Calculated properties

| Formula | System | Functional | Remark | Result |
|---|---|---|---|---|
| amorphous HfO2 with 6.7 OH per nm² | tricarbonyl(trimethylenemethane)ruthenium adsorbed on a full inhibitor layer of butanethiol (bound by BuSH + OH* → C4H9S* + H2O; 3.3 per nm²), 1.19 nm² cell | transition-state theory on optB88-vdW//r²SCAN+rVV10 | not checked against measurements; one patch of a glass that a learned potential made; with estimated vibrations | Arrhenius E_des for intact molecular desorption at 250 °C 0.72 eV; log10 of the rate coefficient for molecular desorption in s⁻¹ at 150 °C 8.9; log10 of the rate coefficient for molecular desorption in s⁻¹ at 250 °C 10.6; log10 of the rate coefficient for molecular desorption in s⁻¹ at 350 °C 11.7 |
| InGaZnO4 (amorphous) | In atom (neighbours O at 2.03, 2.10, 2.12, 2.17 and 2.24 Å; nearest metal Ga at 2.96 Å; 4.79 Å from the defect) at an O vacancy (charge +1; the missing O was bonded to 1 In, 1 Ga and 2 Zn; nearest metals Ga at 1.8 Å, Zn at 2.1 Å, Zn at 2.1 Å, In at 2.7 Å and In at 3.2 Å) | LAK on r²SCAN geometries | not checked against measurements; a learned potential made the glass; the isotropic part lacks core polarization; this form is never the stable one in HSE06 | Fermi contact term for ¹¹⁵In 47.1 MHz; ¹¹⁵In A-tensor principal value (smallest by absolute value) 45.4 MHz; principal value of A(¹¹⁵In) with the second-largest magnitude 45.5 MHz; largest-magnitude principal value of the ¹¹⁵In hyperfine tensor 50.3 MHz |